DFT results

Within r2SCAN+rVV10 with HSE06 band edges, the trigonal La2O3(0001)/hexagonal CdSe(11-20) interface is found to have a VBM of La2O3 relative to CdSe of -1.09 eV and a CBM of La2O3 relative to CdSe of 2.73 eV.

the tetragonal ZnGeAs2(101)/tetragonal CuGaSe2(101) interface, coincidence cell 2 was studied in r2SCAN+rVV10 with dielectric-dependent hybrid r2SCAN band edges (remark: this method missed its lab check), where its VBM of ZnGeAs2 relative to CuGaSe2 equals 0.35 eV and its CBM of ZnGeAs2 relative to CuGaSe2 equals 0.00 eV.

the cubic Si(110)/tetragonal AlInP2(100) [zincblende (110)] interface, coincidence cell 3 was studied in r2SCAN+rVV10 with HSE06 band edges (remark: not checked against measurements), where its VBM of Si relative to AlInP2 equals 0.47 eV and its CBM of Si relative to AlInP2 equals -0.60 eV.

Within r2SCAN+rVV10 with HSE06 band edges, the orthorhombic Si2CN4(100)/cubic HfO2(110) interface is found to have a VBM of Si2CN4 relative to HfO2 of 0.74 eV and a CBM of Si2CN4 relative to HfO2 of 1.08 eV.